Simulation summary

According to DFT (LDA), Cu3TaS4 (No. 215) has a cell volume per atom of 17.7 Å³ per atom.
According to PET-OMAD-S (machine-learned potential), In2AsSb (No. 115) has a bulk elastic modulus of 45 GPa.
At the rMS-RPBEl level, TaTiW2 (No. 225) shows a cell volume per atom of 16.3 Å³ per atom.
At the HSE06+D3 level, H (No. 194) (P = 4 GPa) (remark: doubtful: two programs disagree under rVV10) shows a cell volume per atom of 6.5 Å³ per atom.
According to DFT-PBEsol, BaSe2S (No. 9) has a shear sound speed (polycrystalline) of 1.490 km/s and a ΘD (elastic) of 157.8 K.
According to PBEsol+D3(BJ), Mg3ZnO4 (No. 47) (P = 4 GPa) has a theoretical min. direct gap of 3.667 eV.
According to GW (G0W0 from r2SCAN), SnPb3F4Br4 (No. 8) (+1.6% uniaxial deformation along [010]) has a theoretical min. direct gap of 3.738 eV.
According to DFT (r2SCAN), Bi2S2Te (No. 139) (remark: without LO-TO splitting) has a highest phonon wavenumber at q = 0 (without LO–TO splitting) of 293 cm⁻¹.